reaction Pt(CH3)2(cod)(g) + 5/2 chd(g) → Pt(s) + 7/2 C6H6(g) + C2H4(g) + C2H2(g) + 11/2 H2(g), chd: 1,3-cyclohexadiene, cod: 1,5-cyclooctadiene | RPBE//rev-vdW-DF2 (remark: this method missed its lab check, putting depositions too far uphill) | reaction energy (electronic): 2.05 eV | free energy of reaction, ΔG_r, at 200 °C and a partial pressure of 1 bar for each gas: -3.94 eV | free energy of reaction, ΔG_r, at 300 °C and a partial pressure of 1 bar for each gas: -4.92 eV | free energy of reaction, ΔG_r, at 400 °C and a partial pressure of 1 bar for each gas: -5.92 eV
hydrogen-passivated silicon (111) surface, reaction GeCl4(g) + H* → GeCl3* + HCl(g) (exchange with a surface group; the two bonds swap partners) at a surface Si atom, A = 1.15 nm² per surface cell | rev-vdW-DF2//r2SCAN+rVV10 (remark: not checked against measurements) | E_a from the adsorbed state: 2.00 eV | apparent activation energy (TS relative to the separated reactants): 1.71 eV | reverse barrier from the adsorbed products: 2.18 eV | energetic span of the reaction path, desorption included (largest rise from any state to a later one): 2.00 eV
Co(CO)3(NO)* on Co/Si-terminated CoSi(100) with Si* preadsorbed at 13.7 nm⁻², in-plane cell area 1.17 nm² | optB88-vdW//rev-vdW-DF2 (remark: the same calculation in rev-vdW-DF2 missed its lab check on clean surfaces; an adsorbed state may be short-lived) | E_ads (negative if bound): -1.84 eV
hydroxylated wurtzite ZnO(0001), with 5.6 bridging OH per nm², band of the torsion of OH bonded to Zn (one mode per cell) at the reacting site after the step O-H* + HfCl4 → O-HfCl3* + HCl, 1.1 nm² cell | r2SCAN+rVV10 (remark: not checked against measurements; the slab has an unscreened polarization field; the product may have lower forms; less sure, as it couples to atoms that were held) | IR intensity per cell from the dynamic dipole normal to the surface: 14 km/mol
clean Σ9 (221)[1-10] symmetric tilt boundary of fcc Cu, tension ⊥ GB, T = 0 K, fixed lateral cell, 40-site bicrystal, min. width 2.5 Å, GB–GB distance 12 Å, E_cut 450 eV, ε vs. clean bicrystal length, tension > 0 | RPBE (remark: not fully relaxed; a rearranged structure's, as it has already given way in part) | normal stress σ_n (ε = 18.75%): 8.1 GPa | normal stress σ_n (ε = 19.5%): 8.3 GPa | normal stress σ_n (ε = 21%): 7.6 GPa
sphalerite ZnSe, substitutional As on the Se site (As_Se), charge -1, defect conc. 1E20 cm-3, w/o free-carrier scattering | r2SCAN + T-matrix and Boltzmann transport (remark: this method missed its lab check on dopants that give free carriers; the change in the bonds probably reaches beyond the atoms calculated) | κ_L (300 K, defect mass perturbation only): 18.2 W/m·K
4H-SiC (P63mc), As on Si's site next to Cl on C's site, on the hexagonal site of C and the hexagonal site of Si, net spin 0 μB at charge +2 and 1 μB at charge +1, in a metastable form at charge +2 | r²SCAN (remark: depends on the cell's size; such energies were too low in their lab check) | vertical emission energy for radiative electron capture at charge state +2: 0.54 eV | vertical electron photoionization energy of the defect in charge state +1: 1.50 eV | E_em for hole capture at q = +1 (vertical, if radiative): 1.11 eV | vertical photoionization energy for hole emission from charge state +2: 2.07 eV
La2Si2O7 in the amorphous state, reaction Si-O + H2S → Si-SH + H-O of one molecule with one Si-O bond, lowest located in a site search for this bond type | rev-vdW-DF2 on r2SCAN+rVV10 geometries (remark: the same calculation in r2SCAN+rVV10 missed its lab check on reaction energies; a learned potential made the glass; the search is unsure in glasses with a metal; the attacked bond doesn't fully break) | reaction energy relative to the gas-phase molecule and the pristine glass (negative = exothermic): 0.63 eV
monoclinic ZrO2 (P2_1/c, no. 14), Mg–F defect pair (Mg_Zr–F_O), charge 0, spin 1/2, on the O site with 3 Zr at a mean 2.09 Å, about C1 symmetry, nucleus: O with 2 Zr at 2.01 to 2.02 Å and 1 Mg at 2.15 Å, 2.73 Å from the atom with the most spin | r2SCAN on HSE06 geometries (remark: this charge is never the stable one; in a test radical the isotropic part was over 25% off the all-electron value) | ¹⁷O hyperfine coupling (A_xx + A_yy + A_zz)/3: -9.19 MHz | ¹⁷O dipolar hyperfine coupling T (A∥ = a_iso + 2T): -8.95 MHz
scandium-doped Hf0.5Zr0.5O2, antipolar orthorhombic phase (Pbca), 12.5% of cation sites doped, 3.12% of oxygen sites vacant as compensation, coherent with the (001) plane of the polar phase at -2% biaxial strain, in its own most stable orientation, one SQS supercell (Hf14Zr14Sc4O62) | GGA-PBEsol (remark: not checked against measurements) | min(a_pc, b_pc, c_pc): 4.937 Å | intermediate pseudocubic lattice parameter: 5.105 Å | max(a_pc, b_pc, c_pc): 5.222 Å
SiH2Cl2* → SiH2Cl* + Cl* step on CsCl-type RuSi(110) with Ru/Si termination and a CO precoverage of 6.2 nm⁻², in-plane cell area 0.97 nm² | r2SCAN+rVV10//rev-vdW-DF2 (remark: not checked against measurements; the surface itself rearranges) | ΔE_r (each adsorbed species calculated separately): 0.02 eV
the reaction Al(CH3)* → Al* + CH3* on Al-terminated Al3Ti(110) precovered with 5.7 Al(CH3) per nm², 1.4 nm² cell | r2SCAN+rVV10//rev-vdW-DF2 (remark: the same calculation in rev-vdW-DF2 missed its lab check on clean surfaces' barriers; the layer has a lower arrangement that the search missed; the barrier may be too high, as the path starts above the reactants' lowest state; the saddle has no imaginary mode on a rigid slab; the search may have missed a lower arrangement of the layer) | E_TS − E_IS, with the adsorbed reactant as initial state: 0.82 eV | change in apparent activation energy relative to the clean surface, both measured from the gas phase: -0.15 eV